Computed values

wurtzite AlN with In on 25% of the cation sites, with the dopants filling adjacent basal planes in turn, stress-free, Al36In12N48 cell, uniform polarization reversal through the layered hexagonal structure by DFT-LDA (remark: the same calculation in r2SCAN+rVV10 missed its lab check; real films switch at far lower fields) → forward-switching intrinsic Ec, from the steepest gradient of the energy–polarization path 37.1 MV/cm, Ec,int from the path's maximum slope, backward direction 37.0 MV/cm
missing O atom with F added, near the boundary of amorphous SiO2 on amorphous InGaZnO4 (model 2), in the amorphous SiO2, 1.8 Å away from interface 2 by DFT (r2SCAN) (remark: one site in one model; shallow levels aren't counted) → lowest-formation-energy charge state across the whole amorphous InGaZnO4 band gap 1 e
the aqueous reaction SiF(NHSiH3)3 + H3PO4 → SiH3(NH2) + SiF(NHSiH3)2(OP(O)(OH)2), undissociated molecules at 1 mol/L in pure water, no explicit solvent by ωB97M-V/SMD//B3LYP-D4 (remark: checked against only a few measurements) → ΔG at 25 °C -28.6 kJ mol⁻¹, change in electronic energy on reaction -34.6 kJ mol⁻¹
CF2 adsorbed on Si0.5Ge0.5(100)-(2×1), with one H on each dimer atom, coverage 0.82 per nm², intact by r2SCAN+rVV10 (remark: one random arrangement of the alloy; at best metastable, as a reacted form is lower in r2SCAN+rVV10) → adsorption-induced deformation energy of the surface 0.01 eV, energy cost of distorting the adsorbate from its free geometry to its adsorbed geometry 0.00 eV, interaction term of the adsorption energy, with adsorbate and surface in their deformed geometries -0.23 eV, non-local dispersion part of the adsorption energy -0.12 eV, ΔZPE_ads 0.03 eV, highest harmonic ν̃ of the adsorbate 1197 cm^-1
*SiH3SiH2SiH2 → *SiH2SiH2 + *SiH3 on the Si-terminated (10-12) facet of TaSi2 by harmonic transition-state theory on optB88-vdW//rev-vdW-DF2 (remark: the same calculation in rev-vdW-DF2 missed its lab check on barriers) → 200 °C forward rate constant, log10(k/s⁻¹) 8.3, 300 °C forward rate constant, log10(k/s⁻¹) 9.1, 400 °C forward rate constant, log10(k/s⁻¹) 9.7
surface reaction Co(TMEDA)Cl2(ads) + AlCl2(ads) → Co(TMEDA)Cl(ads) + AlCl3(ads) on CoAl(110) with Al/Co termination, tmeda: tetramethylethylenediamine by r2SCAN+rVV10//rev-vdW-DF2 (remark: the same calculation in rev-vdW-DF2 missed its lab check; the energy of spin polarization is rev-vdW-DF2's; a lower minimum lies just before the saddle; only an estimate, as no saddle converged; the slab's lower magnetic state isn't used; the top lies below the separated reactants or products) → activation energy Ea (reference: reactants adsorbed separately) -0.04 eV
gaseous Mo(C2H4)(CO)3⁺, doublet, cation of: tricarbonyl(ethylene)molybdenum by PBE0-D3(BJ)//ωB97X-D3(BJ) → electronic spin-state splitting E_quartet − E_doublet 0.33 eV
the reaction Al(N(CH3)2)2(EtCp)* → Al(N(CH3)2)(EtCp)* + N(CH3)2* on Al/Ir-terminated IrAl(110) by optB88-vdW//rev-vdW-DF2 (remark: the same calculation in rev-vdW-DF2 missed its lab check) → forward activation barrier from the adsorbed reactant 1.11 eV, Ea,app (from the gas-phase reactant) -2.24 eV
clean Mo(110), reaction [C5H13O2Si]* + Mo(CO)6 → [C5H13O2Si]Mo(CO)5* + CO at a full inhibitor layer of trimethoxy(propyl)silane (bound by Si(nPr)(OMe)3 → SiC5H13O2* + CH2O* + ½ H2; 2.0 per nm²), in-plane cell area 1.54 nm², pressure of the gas 10 Pa by transition-state theory on rev-vdW-DF2//r2SCAN+rVV10 (remark: not checked against measurements; with estimated vibrations) → Arrhenius activation energy for product desorption into the gas phase at 250 °C 1.92 eV, log10 of the desorption rate constant of the gaseous product in s⁻¹ at 250 °C -0.9
amorphous Al2O3 surface with an F coverage of 7.2 nm⁻², reaction Al* + 3 F* + HCl(g) → Al vacancy + AlF2Cl(g) + HF(g) at a top Al atom (originally bonded to 2 O and 2 F), surface area of 1.11 nm² per cell by RPBE//r2SCAN+rVV10 (remark: r2SCAN+rVV10 missed its lab check on which materials etch; one patch of a glass that a learned potential made; the surface is metastable, as it has a lower form) → ΔE_overall per atom removed 1.95 eV
Pca2₁ Hf0.5Zr0.5O2 with 3.12% Si on the cation sites, zero stress, one Zr16Hf15SiO64 special quasirandom structure (SQS) by hybrid DFT (HSE06) (remark: not checked against measurements) → one third of the trace of the optical dielectric tensor 4.53
Ge(001) surface with a 2×1 surface unit cell and H termination, reaction GaCl3(g) + H* → GaCl2* + HCl(g) (exchange with a surface group; the two bonds swap partners) at a surface Ge atom, A = 2.56 nm² per surface cell by transition-state theory on ωB97M-V//r2SCAN+rVV10 with a CCSD(T) cluster correction (remark: not checked against measurements; a lower path may exist) → log₁₀ of the rate of crossing the barrier from the gas, per free site, in s⁻¹, at p = 1 Torr and T = 300 °C -3.0, log₁₀ of the rate of crossing the barrier from the gas, per free site, in s⁻¹, at p = 1 Torr and T = 400 °C -2.2, log₁₀ of the rate of crossing the barrier from the gas, per free site, in s⁻¹, at p = 1 Torr and T = 500 °C -1.6, log10[k(300 °C)/s⁻¹], starting from the adsorbed state 1.6, log10[k(400 °C)/s⁻¹], starting from the adsorbed state 3.4, log10[k(500 °C)/s⁻¹], starting from the adsorbed state 4.7
reaction Ru(CH2C(CH)CH2)* → Ru* + CH2C(CH)CH2* on Ru/Si-terminated CsCl-type RuSi(110) by r2SCAN+rVV10//rev-vdW-DF2 (remark: this method puts whole depositions too far uphill) → reaction energy for separately adsorbed reactants and products 1.02 eV
gaseous Al(NH2NH)(C2H5)2 by ωB97X-D3(BJ) → dipole moment 2.57 D
InGaZnO4 in P2/m, O self-interstitial adjacent to the H interstitial (O_i–H_i), cation-ordered structure, total magnetic moment 0 μB for q = +1 and 1 μB for q = 0, metastable configuration at q = +1 by DFT (r2SCAN) (remark: one charge is never the lowest (negative U); one vibration describes it poorly; such values missed their lab check) → ħω_eff, charge state q = +1, along the +1/0 configuration coordinate 43 meV, ħω_eff, charge state q = 0, along the +1/0 configuration coordinate 32 meV
reaction of aqueous Ge(OH)4 with C2H5NO2 to form Ge(C2H4NO2)(OH)3(H2O), ligand, in any protonation state: glycinate by r2SCAN-D4/SMD//B3LYP-D4 with 12 explicit outer waters (remark: not checked against measurements, and ωB97M-V/SMD's mean absolute error on binding constants is 1.8 log units) → logarithm of the equilibrium constant (log_10 K) at 25 °C 0.3